Calculated properties

Q: What does transition-state theory on PBEsol give for an isolated Ni adatom at a close-packed step edge of V(110) (remark: the same calculation in r2SCAN+rVV10 missed its lab check on barriers; the adatom is metastable, as it's lower once it enters or rearranges the surface; the prefactor is assumed, and may be tenfold off)?
A: The rate per path of descending the step by exchange (25 °C) is 7.1e+06 s⁻¹, the rate per path of descending the step by exchange (100 °C) is 8.9e+07 s⁻¹, the rate per path of descending the step by exchange (250 °C) is 1.6e+09 s⁻¹ and the rate per path of descending the step by exchange (400 °C) is 7.9e+09 s⁻¹.

Q: What does transition-state theory on PBEsol give for a single Ru adatom at a square-microfaceted A step of Ru(0001) whose edge has W in every third site (remark: the same calculation in r2SCAN+rVV10 missed its lab check on barriers; the added element's arrangement is assumed; the prefactor is assumed, and may be tenfold off)?
A: The rate per path of descending the step by exchange (25 °C) is 13 s⁻¹, the rate per path of descending the step by exchange (100 °C) is 2600 s⁻¹, the rate per path of descending the step by exchange (250 °C) is 1.1e+06 s⁻¹ and the rate per path of descending the step by exchange (400 °C) is 3e+07 s⁻¹.

Task: estimate the transition-state theory on r2SCAN+rVV10 result for a lone Nb adatom at a square-microfaceted A step on Cu(111) (remark: this method missed its lab check on barriers; the adatom is metastable, as it's lower once it enters or rearranges the surface; the prefactor is assumed, and may be tenfold off).
Answer: rate per path of descending the step by exchange (25 °C) 1.2e+08 s⁻¹, rate per path of descending the step by exchange (100 °C) 8e+08 s⁻¹, rate per path of descending the step by exchange (250 °C) 7.1e+09 s⁻¹ and rate per path of descending the step by exchange (400 °C) 2.4e+10 s⁻¹

Q: What does transition-state theory on r2SCAN+rVV10 with RPBE's prefactor give for a single Mn adatom at an A step (with a square microfacet) of Ni(111) (remark: this method missed its lab check on barriers; the prefactor is assumed, and may be tenfold off)?
A: The rate per path of descending the step by exchange (25 °C) is 4200 s⁻¹, the rate per path of descending the step by exchange (100 °C) is 230000 s⁻¹, the rate per path of descending the step by exchange (250 °C) is 2.1e+07 s⁻¹ and the rate per path of descending the step by exchange (400 °C) is 2.7e+08 s⁻¹.